Simulation summary

crystal	symmetry	functional	remark	ΔEf [eV atom⁻¹]
Fe5Ir	C2/m	r2SCAN+rVV10	doubtful: it includes the strain energy of another functional's geometry	-0.11
cubic Cl6Cs2GeHg	Fm-3m	r2SCAN meta-GGA	-	-1.45
rhombohedral strontium palladium hydride SrPdH6	R-3m	GGA-PBEsol	-	-0.33
monoclinic Ge5N8Si	Cc	PET-MAD-S 1.6 (machine-learned potential)	-	-0.38
cubic MgTiPtCu intermetallic	F-43m	r2SCAN+SOC	-	-0.56
orthorhombic Co3NiCu2In2 intermetallic	Fmmm	GGA-PBEsol	-	0.15
delafossite copper gallium oxide	-	WC	doubtful: it includes the strain energy of another functional's geometry	-1.36
orthorhombic VAl intermetallic	Pmma	r2SCAN meta-GGA	-	-0.26
trigonal AlGa5N5P	P3m1	HSE06 hybrid DFT	doubtful: it includes the strain energy of another functional's geometry	-0.53
Ruddlesden–Popper Ba3Hf2S7	I4/mmm	revTPSS	doubtful: it includes the strain energy of another functional's geometry	-2.00
monoclinic C2NO3Y6	C2/m	SevenNet-0 (machine-learned potential)	-	-1.96
orthorhombic barium pyroarsenate	Imma	r2SCAN+D3(BJ)	-	-1.97
cubic double perovskite strontium aluminum tantalate	-	SevenNet-0 (machine-learned potential)	-	-3.10
orthorhombic magnesium tin lead telluride MgSnPbTe3	Imm2	GGA-PBEsol	-	-0.48
tetragonal nickel palladium oxide NiPdO2	I4122	GGA-PBEsol	-	-0.71
trigonal tin indium selenide SnIn4Se7	P-3m1	r2SCAN+rVV10	-	-0.62
Sr2SnSiGe	Pm	GGA-PBEsol	-	-0.56
HgZn3SeTeS2	Pmm2	WC	doubtful: it includes the strain energy of another functional's geometry	-0.51
hexagonal K2NaBi intermetallic	P63/mmc	r2SCAN+D3(BJ)-ATM	-	-0.54
orthorhombic SrAg2GaAl intermetallic	Imm2	GGA-PBEsol	-	-0.29
cubic potassium hexaiodotellurate	Fm-3m	r2SCAN+D3(BJ)-ATM	-	-1.07
tetragonal PSc2Se	P4/mmm	HSE06 hybrid DFT	-	-1.78
Mg2SnSiP4	I-4	GGA-PBEsol	-	-0.35
AgMgRhH6	F-43m	GGA-PBEsol	-	-0.18